Within B2GP-PLYP-D3(BJ)//ωB97X-D3(BJ), gaseous BMe2(SMe) (name: (methanethiolato)dimethylborane) (remark: not checked against measurements) is found to have an IP_vert of 9.38 eV and an adiabatic ionization energy of 8.92 eV. Within r2SCAN-D4//ωB97X-D3(BJ), gaseous Ti(NMe2)(OH)3 (name: (dimethylamido)trihydroxotitanium) (remark: not checked against measurements) is found to have an IP_vert of 8.11 eV, an adiabatic ionization energy of 7.32 eV, an adiabatic electron affinity of 0.07 eV and a vertical detachment energy (VDE) of the anion of 0.67 eV. gaseous CHF2CF2 (name: 1,1,2,2-tetrafluoroethyl radical) was studied in ωB97M-V//ωB97X-D3(BJ) (remark: not checked against measurements), where its IP_vert equals 10.14 eV, its EA_v equals 0.54 eV and its vertical detachment energy (VDE) of the anion equals 2.64 eV. Within B2GP-PLYP-D3(BJ)//ωB97X-D3(BJ), gaseous V(NH2) (name: amidovanadium) (remark: not checked against measurements) is found to have an IP_vert of 6.49 eV, an adiabatic ionization energy of 6.47 eV, an EA_v of 0.54 eV, an adiabatic electron affinity of 0.58 eV and a vertical detachment energy (VDE) of the anion of 0.59 eV. Within ωB97M-V//ωB97X-D3(BJ), gaseous ZnCl2(py) (name: dichloro(pyridine)zinc) (remark: not checked against measurements) is found to have an IP_vert of 10.41 eV, an adiabatic ionization energy of 9.56 eV, an EA_v of 0.54 eV, an adiabatic electron affinity of 1.05 eV and a vertical detachment energy (VDE) of the anion of 1.37 eV. Within PBE0-D3(BJ)//ωB97X-D3(BJ), gaseous AlMe3(OMe2) (name: (dimethyl ether)trimethylaluminium) (remark: not checked against measurements) is found to have an IP_vert of 8.63 eV, an adiabatic ionization energy of 7.70 eV, an adiabatic electron affinity for forming the anion as weakly bound fragments of 0.60 eV and a VDE (anion optimizes to a loose complex of fragments) of 3.74 eV. gaseous CoCl2(OH2) (name: aquadichlorocobalt) was studied in PBE0-D3(BJ)//ωB97X-D3(BJ) (remark: not checked against measurements), where its IP_vert equals 9.64 eV, its adiabatic ionization energy equals 9.29 eV, its EA_v equals 1.46 eV, its adiabatic electron affinity for forming the anion as weakly bound fragments equals 2.10 eV and its VDE (anion optimizes to a loose complex of fragments) equals 3.00 eV. Within CCSD(T)//ωB97X-D3(BJ), gaseous MoOF (name: fluorooxomolybdenum) (remark: not checked against measurements) is found to have an IP_vert of 8.61 eV, an adiabatic ionization energy of 8.54 eV, an EA_v of 1.29 eV, an adiabatic electron affinity of 1.36 eV and a vertical detachment energy (VDE) of the anion of 1.36 eV. gaseous Ga(OAc) (name: (acetato)gallium) was studied in B2GP-PLYP-D3(BJ)//ωB97X-D3(BJ) (remark: not checked against measurements), where its IP_vert equals 9.16 eV and its adiabatic ionization energy equals 8.90 eV. Within PBE0-D3(BJ)//ωB97X-D3(BJ), gaseous RuI2(CO)2 (name: dicarbonyldiiodoruthenium) (remark: not checked against measurements) is found to have an IP_vert of 8.42 eV, an adiabatic ionization energy of 8.42 eV and an adiabatic electron affinity of 3.10 eV. Within ωB97M-V//ωB97X-D3(BJ), gaseous TiH2F (name: fluorodihydridotitanium) (remark: not checked against measurements; an electronic state is unsure) is found to have an IP_vert of 9.19 eV, an adiabatic IP (cation undergoes rearrangement) of 7.50 eV, an EA_v of 0.88 eV and an adiabatic electron affinity of 1.17 eV. Within CCSD(T)//ωB97X-D3(BJ), gaseous Ta(O)Me (name: methyloxotantalum) (remark: not checked against measurements) is found to have an IP_vert of 7.38 eV, an adiabatic ionization energy of 7.31 eV, an EA_v of 1.22 eV and an adiabatic electron affinity of 1.34 eV. gaseous CoS (name: cobalt monosulfide) was studied in CCSD(T)//ωB97X-D3(BJ) (remark: not checked against measurements), where its IP_vert equals 8.36 eV, its adiabatic ionization energy equals 8.38 eV and its EA_v equals 1.62 eV. Within B2GP-PLYP-D3(BJ)//ωB97X-D3(BJ), gaseous Hf(MeCp)2Me(OMe) (name: methoxo(methyl)bis(methylcyclopentadienyl)hafnium) (remark: not checked against measurements) is found to have an IP_vert of 7.92 eV and an adiabatic ionization energy of 7.43 eV. gaseous BF2(OH2) (name: aquadifluoroboron) was studied in PBE0-D3(BJ)//ωB97X-D3(BJ) (remark: not checked against measurements), where its IP_vert equals 8.20 eV, its adiabatic ionization energy equals 5.81 eV, its EA_v equals 0.03 eV, its adiabatic electron affinity for forming the anion as weakly bound fragments equals 1.40 eV and its VDE (anion optimizes to a loose complex of fragments) equals 2.21 eV. gaseous TaCl4(OtBu) (name: (tert-butoxo)tetrachlorotantalum) was studied in ωB97M-V//ωB97X-D3(BJ) (remark: not checked against measurements; far from the other functionals), where its IP_vert equals 10.60 eV. Within B2GP-PLYP-D3(BJ)//ωB97X-D3(BJ), gaseous HiPr-fmd (name: N,N'-diisopropylformamidine) is found to have an IP_vert of 8.24 eV and an adiabatic ionization energy of 7.92 eV. gaseous TiCl3(NHMe) (name: trichloro(methylamido)titanium) was studied in r2SCAN-D4//ωB97X-D3(BJ) (remark: not checked against measurements), where its IP_vert equals 9.50 eV, its EA_v equals 1.25 eV, its adiabatic electron affinity equals 1.78 eV and its vertical detachment energy (VDE) of the anion equals 2.09 eV. Within ωB97M-V//ωB97X-D3(BJ), gaseous GeClBr2 (name: dibromochlorogermyl radical) (remark: not checked against measurements) is found to have an IP_vert of 9.27 eV, an adiabatic ionization energy of 8.24 eV, an EA_v of 2.98 eV, an adiabatic electron affinity of 3.87 eV and a vertical detachment energy (VDE) of the anion of 4.41 eV. gaseous PtCl3 (name: platinum trichloride) was studied in B2GP-PLYP-D3(BJ)//ωB97X-D3(BJ) (remark: not checked against measurements), where its IP_vert equals 10.11 eV, its adiabatic ionization energy equals 9.68 eV, its EA_v equals 3.98 eV, its adiabatic electron affinity equals 4.15 eV and its vertical detachment energy (VDE) of the anion equals 4.28 eV. gaseous ZnCl(StBu) (name: (tert-butanethiolato)chlorozinc) was studied in PBE0-D3(BJ)//ωB97X-D3(BJ) (remark: not checked against measurements), where its IP_vert equals 8.84 eV, its adiabatic ionization energy equals 8.68 eV, its adiabatic electron affinity equals 0.86 eV and its vertical detachment energy (VDE) of the anion equals 1.94 eV. Within B2GP-PLYP-D3(BJ)//ωB97X-D3(BJ), gaseous GaCl2(dmae) (name: dichloro(2-dimethylaminoethoxo)gallium) (remark: not checked against measurements) is found to have an IP_vert of 9.82 eV, an adiabatic ionization energy of 9.14 eV, an adiabatic EA with rearrangement of the anion of 0.28 eV and a VDE of the rearranged anion of 3.01 eV. Within B2GP-PLYP-D3(BJ)//ωB97X-D3(BJ), gaseous RhCp(C2Me2)(CO) (name: (2-butyne)(carbonyl)(cyclopentadienyl)rhodium) (remark: not checked against measurements) is found to have an IP_vert of 7.26 eV, an adiabatic ionization energy of 6.91 eV, an adiabatic EA with rearrangement of the anion of 0.01 eV and a VDE of the rearranged anion of 2.52 eV. gaseous Ge(OH)(OtBu) (name: (tert-butoxo)(hydroxo)germanium) was studied in PBE0-D3(BJ)//ωB97X-D3(BJ) (remark: not checked against measurements), where its IP_vert equals 9.16 eV, its adiabatic ionization energy equals 8.82 eV, its adiabatic electron affinity equals 0.23 eV and its vertical detachment energy (VDE) of the anion equals 0.64 eV. gaseous AlHBr2 (name: dibromohydridoaluminium) was studied in PBE0-D3(BJ)//ωB97X-D3(BJ), where its IP_vert equals 10.56 eV and its adiabatic ionization energy equals 10.16 eV. gaseous SbH2(SH) (name: dihydrido(sulfanyl)antimony) was studied in B2GP-PLYP-D3(BJ)//ωB97X-D3(BJ) (remark: not checked against measurements), where its IP_vert equals 9.50 eV, its adiabatic ionization energy equals 8.90 eV, its adiabatic electron affinity equals 0.45 eV and its vertical detachment energy (VDE) of the anion equals 1.18 eV. gaseous SiCl2(PMe3) (name: dichloro(trimethylphosphine)silicon) was studied in CCSD(T)//ωB97X-D3(BJ) (remark: not checked against measurements), where its IP_vert equals 7.84 eV, its adiabatic ionization energy equals 7.11 eV, its adiabatic electron affinity equals 0.17 eV and its vertical detachment energy (VDE) of the anion equals 2.15 eV. gaseous AsH(vinyl) (name: hydrido(vinyl)arsenic) was studied in r2SCAN-D4//ωB97X-D3(BJ) (remark: not checked against measurements), where its IP_vert equals 8.31 eV, its adiabatic ionization energy equals 8.29 eV, its EA_v equals 1.13 eV, its adiabatic electron affinity equals 1.23 eV and its vertical detachment energy (VDE) of the anion equals 1.23 eV. gaseous ZrEtCl2 (name: dichloro(ethyl)zirconium) was studied in PBE0-D3(BJ)//ωB97X-D3(BJ) (remark: not checked against measurements), where its IP_vert equals 6.90 eV, its adiabatic ionization energy equals 6.76 eV and its EA_v equals 0.46 eV. gaseous AlMeI (name: iodo(methyl)aluminium) was studied in ωB97M-V//ωB97X-D3(BJ) (remark: not checked against measurements), where its IP_vert equals 7.46 eV, its EA_v equals 1.32 eV, its adiabatic electron affinity equals 1.87 eV and its vertical detachment energy (VDE) of the anion equals 2.20 eV. gaseous TaBr (name: tantalum monobromide) was studied in ωB97M-V//ωB97X-D3(BJ) (remark: not checked against measurements; includes a large, rough spin-orbit shift; a ground state's spin is unsure), where its IP_vert equals 7.59 eV and its adiabatic ionization energy equals 7.52 eV. Within CCSD(T)//ωB97X-D3(BJ), gaseous WSCl3 (name: trichlorosulfidotungsten) (remark: not checked against measurements) is found to have an IP_vert of 7.89 eV, an adiabatic ionization energy of 7.66 eV, an EA_v of 2.14 eV, an adiabatic electron affinity of 2.48 eV and a vertical detachment energy (VDE) of the anion of 2.65 eV.